DFT results

Ti₂ZrMoSe₈ in C2/m, no. 12, 2D slab, 2 layers by HSEsol (remark: doubtful: this k-mesh is coarse for a metal) => work function Φ 5.73 eV
Sr₂ZnTe₂F₂ in P4̄m2, no. 115, cobalt on the zinc site (Co_{Zn}), 1 in 4 by r2SCAN+rVV10 => substitution energy E_sub 1.19 eV
HfTa₄Si₃(101) in I4/mcm, no. 140, 9.0 Å film by r2SCAN+SOC => theoretical band gap 0.00 eV
GeSi₇ in P2/c, no. 13, phosphorus on the germanium site (P_{Ge}), 1 in 4 by DFT (r2SCAN) => a-axis length 7.705 Å, lattice constant b 5.449 Å, c 8.608 Å, average distance from the impurity site to the 4 nearest atoms 2.343 Å, volume change per atom -1.153 %
AlGaP₂S₆Se₂ in P1, no. 1 by DFT-PBEsol => V/N 22.8 Å3/atom
Y₂Mo₂O₇ in Fd3̄m, no. 227, calcium on the yttrium site (Ca_{Y}), 1 in 8 by DFT (r2SCAN) => substitution energy E_sub 1.22 eV
HfTaAg in P4/nmm, no. 129 by r2SCAN+D3(BJ) => V/N 18.5 Å3/atom
Cu₃Al(112̄0) in P3m1, no. 156, 5.3 Å film by HISS => theoretical band gap 0.00 eV
Zn₂SnGeAs₄ in I4̄, no. 82, lead on the tin site (Pb_{Sn}), 1 in 5 by DFT (r2SCAN) => substitution energy E_sub 0.59 eV
ZnBi2O4 in C2/m, (010) surface, 6.8 Å film by HSE12s+SOC => theoretical minimum direct energy gap 3.428 eV
Ba₂Sr₃InGa₅ in P6̄m2, no. 187, neutral barium vacancy (V_{Ba}), 33-atom cell, from the pure elements by r2SCAN+SOC (remark: doubtful: it includes the strain energy of another functional's geometry) => formation energy 1.32 eV
Al₂O₃ in Pbcn, no. 60, molybdenum on the aluminum site (Mo_{Al}), 6.25% Mo by GW (G0W0 from r2SCAN) => theoretical maximum bandgap in the neighbourhood of the Fermi energy 4.539 eV, theoretical HOMO-LUMO energy gap ΔE_HL 4.539 eV; vs measured: undoped Al2O3 (α, R-3c): band gap 8.8 eV (direct)
Hf₂TiNi₄Si₄ in Immm, no. 71, neutral silicon vacancy (V_{Si}) (next to 2 Hf, 6 Ni and 1 Ti), 33-atom cell, from the pure elements by DFT-PBEsol => formation energy 3.79 eV
BaAs₂Te₂Se₆ in P1̄, no. 2 by PET-OMat-S (machine-learned potential) => Voigt–Reuss–Hill shear modulus 5.46 GPa, aggregate Young's modulus Y (VRH) 14.43 GPa, ν_VRH 0.322, polycrystalline P-wave velocity 2.122 km/s, polycrystalline transverse sound velocity 1.089 km/s, θ_D from the mean sound velocity 112.8 K
IrPtCo6Ni2 in Pm by r2SCAN+rVV10 => E_f 0.05 eV per atom
AgBO₂(110) in I4̄2d, no. 122, 11.5 Å film by DFT (LDA) => ionization potential (IP) 6.05 eV
Cd₂SSe in P4̄m2, no. 115, tellurium on the selenium site (Te_{Se}), 1 in 8 by RS-DDH => theoretical maximum bandgap in the neighbourhood of the Fermi energy 1.723 eV, theoretical HOMO-LUMO energy gap ΔE_HL 1.723 eV
Ca2Al3Ga5 in C222 by DFT-PBEsol => E_f -0.37 eV per atom
Ca₄Zn₃Cd in Fmmm, no. 69 by DFT-PBEsol => mean density of states in a window of roughly ±0.4 eV centred on E_F 0.669 states/eV per atom
Ag₅Cu₂Al₇ in P6̄m2, no. 187, mercury on the aluminum site (Hg_{Al}) (site 4 of 4), 3.57% Hg by DFT (r2SCAN) => a-axis length 2.893 Å, c 30.24 Å, average distance from the impurity site to the 12 nearest atoms 2.804 Å, volume change per atom 0.618 %
V2GaC in R-3m, (11-20) surface, 8.7 Å film by DFT (r2SCAN) => work function Φ 3.97 eV
SrAl₂Te₄ in P4/nbm, no. 125 by r2SCAN+rVV10 => theoretical minimum direct energy gap 1.903 eV
Mg₅ZnO₆ in R32, no. 155, neutral magnesium vacancy (V_{Mg}) (site 1 of 2), 48-atom cell by DFT (r2SCAN) => avg. 1NN radial relaxation around the defect (+ outward, − inward) 0.187 Å, maximum host-atom displacement 0.211 Å
ErFe₂Si₂(100) in I4/mmm, no. 139, 3.9 Å film by DFT-PBEsol => surface formation energy 2.20 J m-2